Q: What does ωB97X-D3(BJ) give for an intermediate in the gas-phase formation of Sc(CH<sub>3</sub>)<sub>3</sub> and Al(CH<sub>3</sub>)<sub>2</sub>Cl from Sc(CH<sub>3</sub>)<sub>2</sub>Cl and Al(CH<sub>3</sub>)<sub>3</sub> via ligand exchange (spin singlet, original and newly formed bonds coexisting)?
A: The Sc-Cl distance (bond that the reaction breaks) is 2.44 Å, the Sc-Cl Mayer bond order (bond that the reaction breaks) is 0.62, the Al-C distance (bond that the reaction breaks) is 2.08 Å, the Al-C Mayer bond order (bond that the reaction breaks) is 0.67, the Sc-C distance (bond that the reaction forms) is 2.29 Å and the Sc-C Mayer bond order (bond that the reaction forms) is 0.52.